DFT results

* Q³ α-cristobalite SiO2(101) surface (4.9 SiOH nm⁻²), band of the antisymmetric C-H stretch of CH3 bonded to N (the lower in wavenumber of 2 such; 7 modes per cell) at the reacting site before the step O-Mo(NMe2)3* → O-MoH(NMe2)2* + MeN=CH2 (earlier: Mo(NMe2)4 binds at O-H and loses NMe2 as HNMe2), lateral cell size 1.6 nm²: r2SCAN+rVV10 avg. bond length (stretching bonds) 1.099 angstrom, Cartesian harmonic force constant k coupling the two atoms along their bond 28.3 eV/Å²